Computed values

aqueous conversion of [Zn(C6H5N3)2(H2O)4]²⁺ (octahedral, singlet, ligand bound by 2 ring N, protonated at ring N ×2) to [Zn(C6H5N3)2(H2O)3]²⁺ (trigonal bipyramidal, singlet, ligand bound by 2 ring N, protonated at ring N ×2), balanced by liquid water; ligand, in any protonation state: benzotriazole
functional: PBE0-D3(BJ)/SMD//B3LYP-D4 with no outer waters
remark: not checked against measurements
standard Gibbs energy change at 25 °C: 3.7 kJ/mol

aqueous conversion of [Cd(C2H3O2)(OH)(H2O)3] (distorted trigonal bipyramidal, singlet, ligand bound by 1 carboxyl O) to [Cd(C2H3O2)(OH)(H2O)2] (trigonal bipyramidal, singlet, ligand bound by 2 carboxyl O), balanced by liquid water; ligand, in any protonation state: acetate
functional: ωB97M-V/SMD//B3LYP-D4 with no outer waters
remark: not checked against measurements
standard Gibbs energy change at 25 °C: -7.2 kJ/mol

aqueous conversion of [Sr(C6H5O2)(H2O)7]⁺ (square antiprismatic, singlet, ligand bound by 1 phenolic O, protonated at phenolic O) to [Sr(C6H5O2)(H2O)5]⁺ (pentagonal bipyramidal, singlet, ligand bound by 1 phenolic O and 1 phenolic OH, protonated at coordinated phenolic O), balanced by liquid water; ligand, in any protonation state: catecholate
functional: PBE0-D3(BJ)/SMD//B3LYP-D4 with no outer waters
remark: not checked against measurements
standard Gibbs energy change at 25 °C: -3.5 kJ/mol

aqueous conversion of [RuO2(C2O4)(H2O)] (trigonal bipyramidal, triplet, ligand bound by 2 carboxyl O) to [RuO(C2O4)(OH)2(H2O)] (octahedral, singlet, ligand bound by 2 carboxyl O), balanced by liquid water; ligand, in any protonation state: oxalate
functional: LC-ωPBE-D3(BJ)/SMD//B3LYP-D4 with no outer waters
remark: not checked against measurements
standard Gibbs energy change at 25 °C: 21.6 kJ/mol

aqueous conversion of [Hg(C2H7NO)(OH)]⁺ (T-shaped, singlet, ligand bound by 1 alcohol OH and 1 amine N, protonated at coordinated alcohol O) to [Hg(C2H7NO)(OH)(H2O)2]⁺ (seesaw, singlet, ligand bound by 1 amine N, protonated at alcohol O), balanced by liquid water; ligand, in any protonation state: ethanolamine
functional: ωB97M-V/SMD//B3LYP-D4 with 12 explicit outer waters and a learned potential's vibrations
remark: not checked against measurements; unsure by about 10 kJ/mol
standard Gibbs energy change at 25 °C: 7.0 kJ/mol

aqueous conversion of [Sn(H3SiO4)(OH)(H2O)2] (seesaw, singlet, ligand bound by 1 O, protonated at O ×3) to [Sn(H3SiO4)(OH)(H2O)] (trigonal pyramidal, singlet, ligand bound by 1 O, protonated at O ×3), balanced by liquid water; ligand, in any protonation state: silicate
functional: LC-ωPBE-D3(BJ)/SMD//B3LYP-D4 with no outer waters
remark: not checked against measurements
standard Gibbs energy change at 25 °C: -11.7 kJ/mol

aqueous conversion of [Ag(C2H3N3)2]⁺ (linear, singlet, ligand bound by 2 ring N, protonated at ring N ×2) to [Ag(C2H3N3)2(H2O)]⁺ (T-shaped, singlet, ligand bound by 2 ring N, protonated at ring N ×2), balanced by liquid water; ligand, in any protonation state: 1,2,4-triazole
functional: ωB97M-V/SMD//B3LYP-D4 with no outer waters
remark: not checked against measurements
standard Gibbs energy change at 25 °C: 7.4 kJ/mol

the aqueous conversion of [Ca(C2H3O2)(OH)(H2O)4] (distorted capped octahedral, singlet, ligand bound by 2 carboxyl O) to [Ca(C2H3O2)(OH)(H2O)5] (capped trigonal prismatic, singlet, ligand bound by 1 carboxyl O), balanced by liquid water; ligand, in any protonation state: acetate
functional: LC-ωPBE-D3(BJ)/SMD//B3LYP-D4 with no outer waters
remark: not checked against measurements
standard Gibbs energy change at 25 °C: 8.3 kJ/mol

aqueous conversion of [Pb(H2PO4)2(H2O)3] (roughly square pyramidal, singlet, ligand bound by 2 phosphoryl O, protonated at phosphoryl O ×4) to [Pb(H2PO4)2(H2O)] (trigonal pyramidal, singlet, ligand bound by 2 phosphoryl O, protonated at phosphoryl O ×4), balanced by liquid water; ligand, in any protonation state: phosphate
functional: PBE0-D3(BJ)/SMD//B3LYP-D4 with no outer waters
remark: not checked against measurements
standard Gibbs energy change at 25 °C: -9.1 kJ/mol

aqueous conversion of [Ti(C5H7O2)2(H2O)2]²⁺ (octahedral, singlet, ligand bound by 4 carbonyl O) to [Ti(C5H7O2)2(H2O)3]²⁺ (capped trigonal prismatic, singlet, ligand bound by 4 carbonyl O), balanced by liquid water; ligand, in any protonation state: acetylacetonate
functional: ωB97M-V/SMD//B3LYP-D4 with no outer waters
remark: not checked against measurements
standard Gibbs energy change at 25 °C: 17.9 kJ/mol

aqueous conversion of [Co(C2H6NO)(H2O)4]²⁺ (octahedral, singlet, ligand bound by 1 alcohol O and 1 amine N) to [Co(C2H7NO)(OH)(H2O)3]²⁺ (octahedral, singlet, ligand bound by 1 alcohol OH and 1 amine N, protonated at coordinated alcohol O), balanced by liquid water; ligand, in any protonation state: ethanolamine
functional: PBE0-D3(BJ)/SMD//B3LYP-D4 with no outer waters
remark: not checked against measurements
standard Gibbs energy change at 25 °C: 5.3 kJ/mol

aqueous conversion of [Cr(C2H3O2)2(H2O)4]⁺ (octahedral, quartet, ligand bound by 2 carboxyl O) to [Cr(C2H3O2)2(H2O)3]⁺ (octahedral, quartet, ligand bound by 3 carboxyl O), balanced by liquid water; ligand, in any protonation state: acetate
functional: PBE0-D3(BJ)/SMD//B3LYP-D4 with no outer waters
remark: not checked against measurements
standard Gibbs energy change at 25 °C: 15.5 kJ/mol